DFT results

hydrogen-terminated germanium (110) with one Ge-H bond per top-layer atom, etch step (*Ge)(*GeH)2GeH + CF2(g) → (*Ge)(*GeH)GeH-CF2-*GeH (CF2 inserting into the Ge-Ge chain bond), 1.36 nm² slab model | transition-state theory on rev-vdW-DF2//r2SCAN+rVV10 (remark: r2SCAN+rVV10 missed its lab check on barriers; a barrierless path may exist) | log10 of the rate of passage through the TS in s⁻¹ per free site from the gas-phase reactant at 1 Torr and 25 °C -6.2 | log10 of the rate of passage through the TS in s⁻¹ per free site from the gas-phase reactant at 1 Torr and 250 °C -2.9 | log10 of the rate of passage through the TS in s⁻¹ per free site from the gas-phase reactant at 1 Torr and 600 °C -1.0 | log10(k/s⁻¹) for barrier crossing from the adsorbed state at 25 °C 1.9
oxidation of the Si-Si bond of SiF2-Si by H2O2 with HCl in water, on an edge of a ten-atom silicon cage capped with H as on a (100) face (cluster model), +3 explicit H2O, [etchant] = 1 mol/L, preassociated, alternative to the lowest path, single-step oxidation | r2SCAN-D4/SMD//B3LYP-D4 (remark: this method missed its lab check) | ΔG‡(25 °C, largest rise from reactants or any earlier minimum) 46.7 kJ/mol
α-cristobalite SiO2(101) surface with a single-silanol density of 4.9 nm⁻², reaction O-Fe(iPr-amd)* + H2 → O-FeH* + HiPr-amd (co-reactant's ligand exchange; following O-H* + Fe(iPr-amd)2 → O-Fe(iPr-amd)* + HiPr-amd; the grafted Fe is bonded to one O and one OH of the surface; iPr-amd = N,N'-diisopropylacetamidinato), lateral cell area of 1.63 nm² | ωB97M-V//r2SCAN+rVV10 (remark: not checked against measurements) | adsorption energy of the reactant before it reacts (negative values mean binding) -0.09 eV | net reaction energy including product desorption, from separated reactants to separated products 1.41 eV | E(adsorbed products) − E(separated reactants), before desorption -0.28 eV | energy cost of desorbing the gaseous product from the surface 1.69 eV
β-Si3N4 in P63/m, B on Si's site next to Si on N's site, on the N site with 3 Si neighbours at a mean 1.73 Å, net spin 1 μB at charge +1 and 0 μB at charge 0 | DD-r2SCAN (remark: the same atoms are lower as another defect; such values missed their lab check) | emission FWHM at 0 K for electron capture in charge state +1 0.75 eV | emission bandwidth at 0 K for hole capture by a center of charge 0 0.68 eV
reaction AlH(iPr-amd)* → AlH* + iPr-amd* on Al-terminated Ni2Al3(10-11), iPr-amd: N,N'-diisopropylacetamidinate | harmonic transition-state theory on RPBE//rev-vdW-DF2 | base-10 logarithm of the forward reaction rate constant in s⁻¹ at 200 °C 1.0 | base-10 logarithm of the forward reaction rate constant in s⁻¹ at 300 °C 3.2 | base-10 logarithm of the forward reaction rate constant in s⁻¹ at 400 °C 4.7 | base-10 logarithm of the per-site reverse rate constant in s⁻¹ at 300 °C and unit coverages -3.7
monoclinic ZrO2 in P21/c, Nb on Zr's site next to interstitial F, charge -2, spin 1, about C1 symmetry, nucleus: Nb with 7 O at 2.07 to 2.35 Å, part of the defect and with the most spin | r2SCAN on HSE06 geometries (remark: transition-metal guests' couplings missed their lab check; the orbital term is left out, and may be large; in a test radical the isotropic part was over 25% off the all-electron value) | dipolar ⁹³Nb hyperfine coupling T (A∥ = A_iso + 2T) 16.5 MHz
bare (10-10)-oriented AlN surface, ordered monolayer of the thiol C4H10S (R-SH → RS* + H*, R = butyl, H* on a surface anion), 2.59 molecules per square nanometre, with 2 in the computational cell | r2SCAN+rVV10 on rev-vdW-DF2 geometries (remark: this kind of calculation missed its lab check; such changes were mostly too negative) | vacuum level shift ΔE_vac on coating, excluding band bending -0.81 eV
TaC in Fm-3m, cubic, vacancy-mediated migration of Rh, Ta sublattice, paired with V_Ta, rich limits at the elemental references or the onset of spontaneous vacancy formation, other compounds not considered | DFT-r2SCAN (remark: this method missed its lab check; diffusion in real samples may be far faster) | E_a for diffusion, equilibrium c_v, Ta-rich 6.92 eV | E_a for diffusion, equilibrium c_v, C-rich 6.29 eV